[PBEsol] In3GaSbN3 (space group Pm) (remark: doubtful: the cell and its end members may not have kept one structure): enthalpy of mixing ΔH_mix from the Pm end members In3GaN4 and In3GaSb4 = 178.5 meV/atom